{"compound": "tetragonal Pt4CoV5 (1 1 0)", "space_group": "P4/mmm", "system": "5.6 Å thick film", "method": "HSE06", "average DOS within approximately ±0.2 eV of the Fermi level [states/eV per atom]": 0.762}
{"compound": "tetragonal AuRh2Zr2 (1 0 0)", "space_group": "P4/mbm", "system": "11.0 Å thick film", "method": "HSE06", "remark": "doubtful: the cells may differ in a second way, such as a distortion that only some of them made, so their differences needn't come from the stated change", "average DOS within approximately ±0.2 eV of the Fermi level [states/eV per atom]": 0.406}
{"compound": "In3NSb2", "space_group": "I-4m2", "method": "HISS+SOC", "average DOS within approximately ±0.2 eV of the Fermi level [states/eV per atom]": 0.059}
{"compound": "orthorhombic Ni3Fe2Mn (0 1 0)", "space_group": "Amm2", "system": "5.2 Å thick film", "method": "r2SCAN", "average DOS within approximately ±0.2 eV of the Fermi level [states/eV per atom]": 0.853, "largest atomic spin magnetic moment [Bohr magnetons]": 4.000}
{"compound": "orthorhombic Zn3Ir3Mg2 (0 1 0)", "space_group": "Amm2", "system": "11.8 Å thick film", "method": "LDA", "average DOS within approximately ±0.2 eV of the Fermi level [states/eV per atom]": 0.484}
{"compound": "tetragonal SnAgMg (1 1 0)", "space_group": "I4/mmm", "system": "6.8 Å thick film", "method": "N12", "average DOS within approximately ±0.2 eV of the Fermi level [states/eV per atom]": 0.522}
{"compound": "CuNb2Se6", "space_group": "C2/m", "method": "HSE06+D3(BJ)", "average DOS within approximately ±0.2 eV of the Fermi level [states/eV per atom]": 0.328}
{"compound": "monoclinic Sn2TaSSe5", "space_group": "Cm", "method": "r²SCAN+D3(BJ)-ATM", "average DOS within approximately ±0.2 eV of the Fermi level [states/eV per atom]": 0.192}
{"compound": "tetragonal Rh5Ta4 (1 0 0)", "space_group": "I4/mmm", "system": "16.8 Å thick film", "method": "PBEsol", "average DOS within approximately ±0.2 eV of the Fermi level [states/eV per atom]": 0.810}
{"compound": "orthorhombic CrTa5 (0 1 0)", "space_group": "Cmmm", "system": "13.6 Å thick film", "method": "HISS+SOC", "average DOS within approximately ±0.2 eV of the Fermi level [states/eV per atom]": 0.896}
{"compound": "monoclinic Cr2NbSe6", "space_group": "C2/m", "method": "HSE06", "average DOS within approximately ±0.2 eV of the Fermi level [states/eV per atom]": 0.228, "spin polarisation of the electronic states near the Fermi level [%]": 22.30, "largest atomic spin magnetic moment [Bohr magnetons]": 3.034}
{"compound": "Ga7Al3", "space_group": "C2/m", "system": "(100) surface, 7.4 Å film", "method": "HSE06", "average DOS within approximately ±0.2 eV of the Fermi level [states/eV per atom]": 0.337}
{"compound": "trigonal Al6CuAgNi2 (11-20)", "space_group": "P3m1", "system": "4.1 Å thick film", "method": "PBEsol", "average DOS within approximately ±0.2 eV of the Fermi level [states/eV per atom]": 0.551}
{"compound": "LuSn2", "system": "(001) film, about 8 Å thick, with Sc for the outermost Lu", "method": "HSE12s", "average DOS within approximately ±0.2 eV of the Fermi level [states/eV per atom]": 0.440}
{"compound": "tetragonal Al5Ni (1 1 0)", "space_group": "P4/mmm", "system": "9.9 Å thick film", "method": "r2SCAN", "average DOS within approximately ±0.2 eV of the Fermi level [states/eV per atom]": 0.388}
{"compound": "monoclinic In2PdLa2 (0 1 0)", "space_group": "C2/m", "system": "8.0 Å thick film", "method": "PBEsol", "average DOS within approximately ±0.2 eV of the Fermi level [states/eV per atom]": 0.875}
{"compound": "body-centered cubic vanadium", "method": "LDA", "average DOS within approximately ±0.2 eV of the Fermi level [states/eV per atom]": 1.762, "⟨v_F⟩ [10⁵ m/s]": 4.065}
{"compound": "ScTi2N2", "space_group": "Immm", "system": "(010) surface, 10.3 Å film", "method": "PBEsol", "average DOS within approximately ±0.2 eV of the Fermi level [states/eV per atom]": 0.640}
{"compound": "PdNb2S4Se2", "space_group": "C2/m", "system": "sheet, 2 layers", "method": "rVV10", "average DOS within approximately ±0.2 eV of the Fermi level [states/eV per atom]": 0.174}
{"compound": "Nb5Ru", "space_group": "P4/mmm", "system": "(110) surface, 4.5 Å film", "method": "r²SCAN+D3(BJ)", "average DOS within approximately ±0.2 eV of the Fermi level [states/eV per atom]": 1.146}
{"compound": "Y3ScIn4", "space_group": "P4/mmm", "system": "(110) surface, 12.9 Å film", "method": "r²SCAN+rVV10", "average DOS within approximately ±0.2 eV of the Fermi level [states/eV per atom]": 0.692}
{"compound": "tetragonal SnMg4Sb (1 0 1)", "space_group": "P4/mmm", "system": "3.9 Å thick film", "method": "r2SCAN", "average DOS within approximately ±0.2 eV of the Fermi level [states/eV per atom]": 0.454}
{"compound": "hexagonal Eu (europium)", "space_group": "P63/mmc", "system": "(0001) face, 12.2 Å thick film", "method": "HSE06", "average DOS within approximately ±0.2 eV of the Fermi level [states/eV per atom]": 1.356, "spin polarisation of the electronic states near the Fermi level [%]": 35.48, "largest atomic spin magnetic moment [Bohr magnetons]": 7.625}
{"compound": "orthorhombic La2SeSTe4", "space_group": "Amm2", "method": "MS0", "average DOS within approximately ±0.2 eV of the Fermi level [states/eV per atom]": 0.159}